- VO(O2)2(H2O)⁻ (aq), roughly pentagonal pyramidal, singlet, ligand bound by 4 O; ligand, in any protonation state: peroxide: B3LYP-D4/C-PCM with 12 explicit outer waters average V–O(ligand) bond length 1.882 Å, ⟨r(V–O_oxo)⟩ 1.593 Å, average V–OH₂ bond length 2.023 Å, number of H-bonds donated by the solute to the outer waters 2, number of H-bonds accepted from outer-shell waters 7
- aqueous [VO(H3SiO4)(OH)(H2O)3]⁺, octahedral, singlet, ligand bound by 1 O, protonated at O ×3; ligand, in any protonation state: silicate: B3LYP-D4/C-PCM with 12 explicit outer waters average V–O(ligand) bond length 1.812 Å, ⟨r(V–O_oxo)⟩ 1.572 Å, average vanadium–hydroxide bond distance 1.765 Å, average V–OH₂ bond length 2.198 Å, number of H-bonds donated by the solute to the outer waters 8, number of H-bonds accepted from outer-shell waters 4